monoclinic zirconium oxide, Al_Zr-La_Zr, charge -1, spin 1/2, about C1 symmetry, nucleus: Zr with 7 O at 2.08 to 2.22 Å, 3.1 Å from the atom with the most spin / r²SCAN on HSE06 geometries (remark: this charge is never the stable one; the isotropic part is numerically unsure by about 3 MHz; the isotropic part lacks core polarization; in a test radical the isotropic part was over 25% off the all-electron value) / isotropic ⁹¹Zr hyperfine coupling a 5.57 MHz